Calculated properties

| formula | symmetry | system | functional | surface energy [J/m2] |
|---|---|---|---|---|
| rhombohedral Be17 Mg2 | R-3m | (11-20) facet | r2SCAN | 1.7 |
| orthorhombic Ba1 Hg1 Se2 | Pca2<sub>1</sub> | (210) facet | r2SCAN+rVV10 | 0.5 |
| rhombohedral Co2 Ga2 Ge1 Sb1 | R3m | (11-23) facet, no spin | PBEsol | 1.0 |
| monoclinic Ge16 Mg1 Na1 Rb13 | P2<sub>1</sub>/c | (100) facet | r2SCAN | 0.2 |